With HISS, we obtain for an O vacancy with added 2 H near the interface of amorphous SiO2 on amorphous InGaZnO4 (model 2) (1.7 Å into the amorphous SiO2 from interface 1) (remark: one site in one model; not checked against measurements) an energy required to remove 2 H as free atoms, with the charge staying at 0 of 6.58 eV and a binding energy of 2 H relative to free atoms (positive = bound), with the Fermi level at the conduction band minimum of amorphous InGaZnO4 of 6.58 eV.
With HISS, we obtain for O vacancy with 2 added H atoms near the amorphous Al2O3/amorphous InGaZn4O7 interface (6.4 Å into the amorphous InGaZn4O7 from interface 1) (remark: one site in one model; a lower structure may be missing; the passivant doesn't stay bonded at the defect; a nearby site is lower; a lower state of another sort isn't counted; includes a wider rearrangement of the stack; not checked against measurements) an energy required to remove 2 H as free atoms, with the charge staying at +2 of 6.48 eV.
With hybrid DFT (HSE06), we obtain for O vacancy with 2 added H atoms near the amorphous Al2O3/amorphous InGaZnO4 interface (0.4 Å into the amorphous Al2O3 from interface 2) (remark: one site in one model; includes a wider rearrangement of the stack; an unsure charge correction; a lower structure may be missing; the passivant doesn't stay bonded at the defect; not checked against measurements) an E_bind(2 H) referenced to free atoms, positive for binding, at E_F = E_V of a-InGaZnO4 of 10.69 eV, a −ΔE for the capture of 2 free H atoms, E_F at midgap of a-InGaZnO4 of 8.07 eV and a binding energy of 2 H relative to free atoms (positive = bound), with the Fermi level at the conduction band minimum of amorphous InGaZnO4 of 5.44 eV.
With HISS, we obtain for an O vacancy with 2 added H atoms near the amorphous Al2O3/bixbyite In2O3(001) interface (0.1 Å into the amorphous Al2O3 from interface 1) (remark: one site in one model; a nearby site is lower; a lower state of another sort isn't counted; a lower structure may be missing; the passivant doesn't stay bonded at the defect; its depth differs with its charge; not checked against measurements) an energy required to remove 2 H as free atoms, with the charge staying at +2 of 5.46 eV.
Calculations on 2 H added to a Ga vacancy near the interface of a-Al2O3 deposited on a-InGa3Zn2O8 (2.2 Å into the amorphous InGa3Zn2O8 from interface 1) with hybrid DFT (HSE06) (remark: one site in one model; the defect moves or rebonds away from this site; not checked against measurements) yield a binding energy of 2 H relative to free atoms (positive = bound), with the Fermi level at the conduction band minimum of amorphous InGa3Zn2O8 of 6.59 eV.